First-principles data

formula  method  remark  dissociation energy at 0 K [eV]
O⁻ + IrCl3 dissociation channel of isolated IrOCl3⁻  ωB97M-V//ωB97X-D3(BJ)  not checked against measurements; unsure, as CCSD(T) disagrees; a ground state's spin is unsure  6.06